Simulation summary

formula	case	functional	remark	result
rutile TiO2 supercell (8 formula units) with 2 Ga and 1 W substituting for Ti atoms	lowest-energy arrangement identified, unstressed, C2, a ≤ b in the ideal rutile setting, single-domain constant-strain response at 0 K	DFT-PBEsol	the same calculation in r2SCAN+rVV10 missed its lab check; functionals disagree over twofold along one direction; functionals disagree on whether it's polar; the cell is polar, so this may be a frozen ferroelectric's response; undoped rutile TiO2 comes out much too soft	average static permittivity ⟨εs⟩ 117; static κ along the a axis 139; static εr along b 139; zero-frequency relative permittivity for E ∥ c 74.8
a (100) superlattice of rutile TiO2 and HfO2	5 and 1 cation planes in turn, stress-free, space group P2, the ideal rutile cell's axes, single domain at 0 K and fixed strain	DFT-PBEsol	the same calculation in r2SCAN+rVV10 missed its lab check; the rutile cell can't hold a distortion that may lower it; functionals disagree on whether it's polar; the cell is polar, so this may be a frozen ferroelectric's response; undoped rutile TiO2 comes out much too soft	average static permittivity ⟨εs⟩ 110; cross-plane static dielectric constant κ 90.5; static κ along the a axis 90.5; static εr along b 109; zero-frequency relative permittivity for E ∥ c 129
CaTiO3 (perovskite, 8 f.u. cell, 3 Sn in place of Ti)	one special quasirandom structure, stress-free geometry, space group P1, pseudocubic a ≤ b ≤ c, mechanically clamped single domain at 0 K	r2SCAN+rVV10 with PBEsol's Born charges and ε∞	this method missed its lab check; the cell is polar, so this may be a frozen ferroelectric's response; r2SCAN+rVV10 overestimates undoped CaTiO3's permittivity	average static permittivity ⟨εs⟩ 80.7; static κ along the a axis 81.3; static εr along b 124; zero-frequency relative permittivity for E ∥ c 36.3
ZrO2 with the monoclinic P21/c structure and dual cation substitution by Ga (12.5%) and Nb (12.5%)	fully relaxed, single Zr24Ga4Nb4O64 SQS	DFT-r2SCAN	-	mean strain-clamped static permittivity, electronic plus ionic 22.0; minimum principal value of the static relative permittivity tensor at fixed strain 18.2; intermediate principal low-frequency dielectric constant at constant strain, ionic plus electronic 22.7; largest eigenvalue of the static dielectric tensor at fixed strain 25.2
rutile cell of 8 TiO2 formula units with 2 Ti replaced with La and 1 O atom removed	coherent (101) epitaxy on SnO2, most stable of the configurations tested, P1, ideal rutile setting, single-domain state at 0 K, strain held fixed	DFT (LDA)	the same calculation in r2SCAN+rVV10 missed its lab check; the rutile cell is probably only metastable; the rutile cell is partly reconstructed; for one orientation of the dopants; undoped rutile TiO2 comes out much too soft	average static permittivity ⟨εs⟩ 22.0; out-of-plane static dielectric constant 26.9; static κ along the a axis 21.3; static εr along b 20.0; zero-frequency relative permittivity for E ∥ c 24.6
Ti-doped monoclinic HfO2 (P21/c) with 12.5% of cation sites substituted	fully relaxed, single Hf28Ti4O64 SQS	DFT-r2SCAN	-	mean strain-clamped static permittivity, electronic plus ionic 20.1; minimum principal value of the static relative permittivity tensor at fixed strain 15.7; intermediate principal low-frequency dielectric constant at constant strain, ionic plus electronic 21.2; largest eigenvalue of the static dielectric tensor at fixed strain 23.5
Ca-doped monoclinic ZrO2 (P21/c) with Ca on 6.25% of cation sites and charge-compensating vacancies on 3.12% of O sites	fully relaxed, single Zr30Ca2O62 SQS	DFT (LDA)	-	mean strain-clamped static permittivity, electronic plus ionic 18.9; minimum principal value of the static relative permittivity tensor at fixed strain 16.2; intermediate principal low-frequency dielectric constant at constant strain, ionic plus electronic 19.6; largest eigenvalue of the static dielectric tensor at fixed strain 20.8
t-phase Hf0.5Zr0.5O2 (space group P42/nmc) with 3.12 cation% Sc and 3.12 cation% Ta	fully relaxed, single Hf15Zr15ScTaO64 SQS	r2SCAN+rVV10	this method missed its lab check; functionals disagree widely	mean strain-clamped static permittivity, electronic plus ionic 98.4; minimum principal value of the static relative permittivity tensor at fixed strain 17.9; intermediate principal low-frequency dielectric constant at constant strain, ionic plus electronic 107.6; largest eigenvalue of the static dielectric tensor at fixed strain 169.8
Hf0.5Zr0.5O2:Y (Pca2₁, 6.25% cation-site substitution, 1.56% of O sites vacant for charge balance)	(001) film, in-plane biaxial strain +2%, a single quasi-random Hf15Zr15Y2O63 configuration	DFT-PBEsol	not checked against measurements	mean strain-clamped static permittivity, electronic plus ionic 26.6; εzz^S (static, z along the film normal) 27.4; one third of the trace of the optical dielectric tensor 5.23; static relative permittivity εr along the long axis a at constant strain 22.5; clamped static relative permittivity along b 30.0; κ along the polar axis c (static, fixed strain) 27.4
t-phase Hf0.5Zr0.5O2 (space group P42/nmc) with 3.12 cation% C	fully relaxed, single Zr16Hf15CO64 SQS	DFT-PBEsol	the same calculation in r2SCAN+rVV10 missed its lab check; the tetragonal cell is distorted, and is tetragonal only on average	mean strain-clamped static permittivity, electronic plus ionic 36.0; minimum principal value of the static relative permittivity tensor at fixed strain 21.7; intermediate principal low-frequency dielectric constant at constant strain, ionic plus electronic 38.7; largest eigenvalue of the static dielectric tensor at fixed strain 47.5
Hf-doped rutile TiO2 (1 Hf replacing Ti in 8 formula units)	single-domain pseudomorphic (101) film on SnO2, P1 symmetry, referred to the ideal rutile axes, at constant strain and 0 K	r2SCAN+rVV10 with PBEsol's Born charges and ε∞	this method missed its lab check; for one orientation of the dopants; the cell is polar, so this may be a frozen ferroelectric's response; undoped rutile TiO2 comes out much too soft	average static permittivity ⟨εs⟩ 127; out-of-plane static dielectric constant 143; static κ along the a axis 97.1; static εr along b 103; zero-frequency relative permittivity for E ∥ c 182
Ce-doped monoclinic Hf0.5Zr0.5O2 (P21/c) with 3.12% of cation sites substituted	fully relaxed, single Zr16Hf15CeO64 SQS	DFT-PBEsol	-	mean strain-clamped static permittivity, electronic plus ionic 19.9; minimum principal value of the static relative permittivity tensor at fixed strain 16.4; intermediate principal low-frequency dielectric constant at constant strain, ionic plus electronic 20.6; largest eigenvalue of the static dielectric tensor at fixed strain 22.7
tetragonal (P42/nmc) phase of Hf0.5Zr0.5O2 with cation-site Gd on 3.12% of cation sites and anion-site F on 1.56% of anion sites	fully relaxed, single Zr16Hf15GdO63F SQS	DFT-HSE06	the same calculation in r2SCAN+rVV10 missed its lab check; functionals disagree widely	mean strain-clamped static permittivity, electronic plus ionic 73.3; minimum principal value of the static relative permittivity tensor at fixed strain 18.7; intermediate principal low-frequency dielectric constant at constant strain, ionic plus electronic 96.7; largest eigenvalue of the static dielectric tensor at fixed strain 104.4
Sn-doped rutile TiO2 (1 Sn replacing Ti in 8 formula units)	monodomain Cm phase, (110) film epitaxially constrained to the MoO2 lattice, ideal rutile frame with a ≤ b, fixed strain, T = 0 K	DFT-PBEsol	the same calculation in r2SCAN+rVV10 missed its lab check; the cell is polar, so this may be a frozen ferroelectric's response; undoped rutile TiO2 comes out much too soft	average static permittivity ⟨εs⟩ 66.9; out-of-plane static dielectric constant 98.2; static κ along the a axis 63.3; static εr along b 63.3; zero-frequency relative permittivity for E ∥ c 74.1
ZrO2:La (monoclinic P21/c, 12.5 cat.% La, compensating V_O at 3.12% of O sites, dopants sequentially filling adjacent cation planes ⊥ polar-phase c axis)	supercell of Zr28La4O62, σij = 0 for all components	DFT-HSE06	-	mean strain-clamped static permittivity, electronic plus ionic 21.9; minimum principal value of the static relative permittivity tensor at fixed strain 19.1; intermediate principal low-frequency dielectric constant at constant strain, ionic plus electronic 22.7; largest eigenvalue of the static dielectric tensor at fixed strain 23.8
polar orthorhombic (Pca21) Hf0.5Zr0.5O2 with Lu on 12.5% of the cation sites and Nb on 12.5% of the cation sites	stress-free, one quasi-random Hf12Zr12Lu4Nb4O64 cell	DFT-PBEsol	-	mean strain-clamped static permittivity, electronic plus ionic 26.0; static relative permittivity εr along the long axis a at constant strain 22.9; clamped static relative permittivity along b 28.8; κ along the polar axis c (static, fixed strain) 26.2
Ca-doped monoclinic Hf0.5Zr0.5O2 (P21/c) with Ca on 3.12% of cation sites and charge-compensating vacancies on 1.56% of O sites	in-plane cell vectors of the polar phase's (001) plane scaled by 0% biaxial strain, own orientation of lowest energy, one special quasi-random Zr16Hf15CaO63 cell	r2SCAN+rVV10	not checked against measurements	mean strain-clamped static permittivity, electronic plus ionic 18.3; static permittivity normal to the film at fixed strain, with its long axis along the film's normal and its twofold axis in the film's plane 15.5; one third of the trace of the optical dielectric tensor 4.70; minimum principal value of the static relative permittivity tensor at fixed strain 15.1; intermediate principal low-frequency dielectric constant at constant strain, ionic plus electronic 19.7; largest eigenvalue of the static dielectric tensor at fixed strain 20.2
tetragonal (P42/nmc) HfO2 co-doped with Y on 3.12% and Sc on 3.12% of the cation sites, with compensating vacancies on 1.56% of the O sites	fully relaxed, single Hf30YScO63 SQS	DFT-HSE06	the same calculation in r2SCAN+rVV10 missed its lab check; the tetragonal cell is distorted, and is tetragonal only on average	mean strain-clamped static permittivity, electronic plus ionic 33.4; minimum principal value of the static relative permittivity tensor at fixed strain 19.1; intermediate principal low-frequency dielectric constant at constant strain, ionic plus electronic 33.6; largest eigenvalue of the static dielectric tensor at fixed strain 47.7
rutile TiO2 with 2 Al for Ti and 1 O vacancy in 16 formula units	lowest arrangement found, (100) film clamped to the lattice of RuO2, space group P1, the ideal rutile cell's axes, single domain at 0 K and fixed strain	DFT-PBEsol	the same calculation in r2SCAN+rVV10 missed its lab check; the rutile cell can't hold a distortion that may lower it; the cell is polar, so this may be a frozen ferroelectric's response; undoped rutile TiO2 comes out much too soft	average static permittivity ⟨εs⟩ 82.8; out-of-plane static dielectric constant 73.9; static κ along the a axis 73.6; static εr along b 71.4; zero-frequency relative permittivity for E ∥ c 103
perovskite SrTiO3 with 1 Al for Ti and 1 interstitial H in 8 formula units	lowest arrangement found, stress-free, space group P1, pseudocubic axes a ≤ b ≤ c, single domain at 0 K and fixed strain	r2SCAN+rVV10 with PBEsol's Born charges and ε∞	this method missed its lab check; a very soft mode makes the permittivity uncertain along one axis; functionals disagree over twofold along one direction; the cell is polar, so this may be a frozen ferroelectric's response; omits the quantum motion that keeps real SrTiO3 non-polar	average static permittivity ⟨εs⟩ 254; static κ along the a axis 120; static εr along b 121; zero-frequency relative permittivity for E ∥ c 520
monoclinic (P21/c) ZrO2 with Gd on 3.12% of the cation sites, Sc on 3.12% of the cation sites and compensating vacancies on 1.56% of the O sites	stress-free, one quasi-random Zr30GdScO63 cell	DFT-PBEsol	-	mean strain-clamped static permittivity, electronic plus ionic 20.4; minimum principal value of the static relative permittivity tensor at fixed strain 17.0; intermediate principal low-frequency dielectric constant at constant strain, ionic plus electronic 21.3; largest eigenvalue of the static dielectric tensor at fixed strain 23.0
TiO2/HfO2 superlattice (rutile phase, (110) stacking)	1 and 3 cation planes in turn, stress-free, space group Pm, the ideal rutile cell's axes a ≤ b, single domain at 0 K and fixed strain	DFT (LDA)	the same calculation in r2SCAN+rVV10 missed its lab check; the cell is polar, so this may be a frozen ferroelectric's response; undoped rutile TiO2 comes out much too soft	average static permittivity ⟨εs⟩ 35.1; cross-plane static dielectric constant κ 31.3; static κ along the a axis 30.4; static εr along b 30.4; zero-frequency relative permittivity for E ∥ c 44.5
monoclinic (P21/c) HfO2 with Ta on 6.25% of the cation sites and N on 3.12% of the anion sites	stress-free, one quasi-random Hf30Ta2O62N2 cell	r2SCAN+rVV10	-	mean strain-clamped static permittivity, electronic plus ionic 18.0; minimum principal value of the static relative permittivity tensor at fixed strain 14.5; intermediate principal low-frequency dielectric constant at constant strain, ionic plus electronic 19.2; largest eigenvalue of the static dielectric tensor at fixed strain 20.3
Sc-doped monoclinic Hf0.5Zr0.5O2 (P21/c) with Sc on 6.25% of cation sites and charge-compensating vacancies on 1.56% of O sites	in-plane cell vectors of the polar phase's (001) plane scaled by -2% biaxial strain, own orientation of lowest energy, one special quasi-random Hf15Zr15Sc2O63 cell	DFT (LDA)	not checked against measurements	mean strain-clamped static permittivity, electronic plus ionic 17.4; static permittivity normal to the film at fixed strain, with its long axis along the film's normal and its twofold axis in the film's plane 15.0; one third of the trace of the optical dielectric tensor 5.13; minimum principal value of the static relative permittivity tensor at fixed strain 14.8; intermediate principal low-frequency dielectric constant at constant strain, ionic plus electronic 18.2; largest eigenvalue of the static dielectric tensor at fixed strain 19.1
TiO2/HfO2 superlattice (rutile phase, (110) stacking)	alternating 2 and 2 cation planes, relaxed to zero stress, space group P-1, ideal rutile axes with a ≤ b, single-domain response at constant strain and 0 K	r2SCAN+rVV10 with PBEsol's Born charges and ε∞	this method missed its lab check; undoped rutile TiO2 comes out much too soft	average static permittivity ⟨εs⟩ 47.7; cross-plane static dielectric constant κ 40.7; static κ along the a axis 32.0; static εr along b 33.0; zero-frequency relative permittivity for E ∥ c 78.2
monoclinic (P21/c) HfO2 with Sr on 3.12% of the cation sites and compensating vacancies on 1.56% of the O sites	stress-free, one quasi-random Hf31SrO63 cell	r2SCAN+rVV10	-	mean strain-clamped static permittivity, electronic plus ionic 17.4; minimum principal value of the static relative permittivity tensor at fixed strain 14.5; intermediate principal low-frequency dielectric constant at constant strain, ionic plus electronic 18.3; largest eigenvalue of the static dielectric tensor at fixed strain 19.4
polar orthorhombic (Pca21) HfO2 with Nd on 18.8% of the cation sites and compensating vacancies on 4.69% of the O sites	stress-free, one quasi-random Hf26Nd6O61 cell	DFT (LDA)	the polar phase is strongly distorted	mean strain-clamped static permittivity, electronic plus ionic 22.9; static relative permittivity εr along the long axis a at constant strain 21.5; clamped static relative permittivity along b 23.6; κ along the polar axis c (static, fixed strain) 23.5
monoclinic (P21/c) HfO2 with Ca on 3.12% of the cation sites and compensating vacancies on 1.56% of the O sites	clamped to the polar phase's (001) plane at +1% biaxial strain, in its own lowest orientation, one quasi-random Hf31CaO63 cell	DFT (LDA)	not checked against measurements	mean strain-clamped static permittivity, electronic plus ionic 17.8; static permittivity normal to the film at fixed strain, with its long axis along the film's normal and its twofold axis in the film's plane 14.7; one third of the trace of the optical dielectric tensor 4.93; minimum principal value of the static relative permittivity tensor at fixed strain 14.5; intermediate principal low-frequency dielectric constant at constant strain, ionic plus electronic 19.1; largest eigenvalue of the static dielectric tensor at fixed strain 19.6
monoclinic (P21/c) Hf0.5Zr0.5O2 with Mg on 6.25% of the cation sites and compensating vacancies on 3.12% of the O sites	stress-free, one quasi-random Hf15Zr15Mg2O62 cell	DFT-HSE06	-	mean strain-clamped static permittivity, electronic plus ionic 17.4; minimum principal value of the static relative permittivity tensor at fixed strain 15.3; intermediate principal low-frequency dielectric constant at constant strain, ionic plus electronic 18.0; largest eigenvalue of the static dielectric tensor at fixed strain 18.9
oxygen-deficient m-HfO2, S.G. P21/c, 3.12% of the oxygen sublattice vacant without charge compensation	epitaxially matched to polar-phase (111) at 0% in-plane biaxial strain, oriented to minimize its own energy, Hf32O62 cell	r2SCAN+rVV10	not checked against measurements; the monoclinic phase is strongly distorted	mean strain-clamped static permittivity, electronic plus ionic 24.4; εzz(0) at fixed strain, z along the film normal, long axis ≈55° and twofold axis ≈55° from z, z within its acute angle 19.9; one third of the trace of the optical dielectric tensor 4.96; minimum principal value of the static relative permittivity tensor at fixed strain 15.4; intermediate principal low-frequency dielectric constant at constant strain, ionic plus electronic 22.1; largest eigenvalue of the static dielectric tensor at fixed strain 35.8
Hf0.5Zr0.5O2 in the monoclinic P21/c phase	in-plane cell vectors of the polar phase's (001) plane scaled by -3% biaxial strain, own orientation of lowest energy, one special quasi-random Hf16Zr16O64 cell	DFT-PBEsol	not checked against measurements	mean strain-clamped static permittivity, electronic plus ionic 18.2; static permittivity normal to the film at fixed strain, with its long axis along the film's normal and its twofold axis in the film's plane 15.5; one third of the trace of the optical dielectric tensor 5.18; minimum principal value of the static relative permittivity tensor at fixed strain 15.3; intermediate principal low-frequency dielectric constant at constant strain, ionic plus electronic 19.0; largest eigenvalue of the static dielectric tensor at fixed strain 20.3
SrTiO3 (perovskite, 4 f.u. cell, 1 Zr in place of Ti)	fully strained (001) film on SrMoO3, space group P1, axes apc ≤ bpc, single domain, T = 0 K, fixed strain	r2SCAN+rVV10 with PBEsol's Born charges and ε∞	this method missed its lab check; for one orientation of the dopants; the cell is polar, so this may be a frozen ferroelectric's response; omits the quantum motion that keeps real SrTiO3 non-polar	average static permittivity ⟨εs⟩ 71.1; out-of-plane static dielectric constant 49.2; static κ along the a axis 79.7; static εr along b 84.4; zero-frequency relative permittivity for E ∥ c 49.2